compound  symmetry  case  theory  remark  equilibrium activation energy of diffusion by P vacancies, from its most stable site (Mo-rich) [eV]  equilibrium activation energy of diffusion by P vacancies, from its most stable site (P-rich) [eV]
MoP  P-6m2  dissolved Cd, rich limits set by the pure elements or spontaneous vacancies, ignoring other compounds  PBEsol on r2SCAN geometries  the same calculation in r2SCAN missed its lab check  3.45  6.64